First-principles data

| Formula | Symmetry | Case | Functional | Remark | Substitution energy E_sub [eV] |
|---|---|---|---|---|---|
| Y6MnAs2 | P31m | Zn dopant on an As site, 1/6 substitution | hybrid DFT (HSE06) | doubtful: it includes the strain energy of another functional's geometry | 2.69 |
| hcp Ag | - | Zr at a substitutional site, 1/36 substitution | MACE-MPA-0 (machine-learned potential) | - | 0.26 |
| ScTiIrCo | F-43m | Hf dopant on a Ti site, 1/8 substitution | DFT (PBEsol) | - | -0.08 |
| SrY2O4 | Fd-3m | Ca dopant on an Y site, 1/8 substitution | r2SCAN-L | doubtful: it includes the strain energy of another functional's geometry | 3.99 |